First-principles data

compound & space group & system & method & remark & defect formation energy [eV] \\
\hline
SnGeSSe$_{3}$ & P3m1 & neutral S$_{\mathrm{Sn}}$, 24-atom supercell, elemental reference states & PBE+D3(BJ) & - & 2.22 \\
MgCu2-type SrAl$_{2}$ & - & neutral V$_{\mathrm{Sr}}$, Al-rich limit, 24-atom supercell & LAK & doubtful: it includes the strain energy of another functional's geometry & 1.24 \\
MgLaGa & P31m & neutral La$_{\mathrm{Ga}}$ (next to 6 La and 3 Mg), 27-atom supercell, elemental reference states & PBEsol & - & 2.87 \\
MgMnS2 & Pm & neutral Cu interstitial, 32-atom cell, from the pure elements & PBE & - & 1.29 \\
Sn3CGe2 & P3m1 & neutral Sn vacancy (next to 1 C), 24-atom cell, from the pure elements & PET-OMat-S (machine-learned potential) & - & 2.06 \\
Zn$_{4}$GeSiO$_{8}$ & I-4 & neutral Si$_{\mathrm{i}}$, 28-atom supercell, elemental reference states & MACE-MPA-0 (machine-learned potential) & - & 2.74 \\
Ga$_{4}$Al$_{3}$As$_{7}$ & Cm & neutral V$_{\mathrm{As}}$ (site 7 of 7), 28-atom supercell, elemental reference states & LDA & - & 3.28 \\
LaYPt4Si4 & Cmmm & neutral Si-on-Pt antisite (site 1 of 2), 30-atom cell, from the pure elements & r2SCAN & doubtful: it includes the strain energy of another functional's geometry & 1.39 \\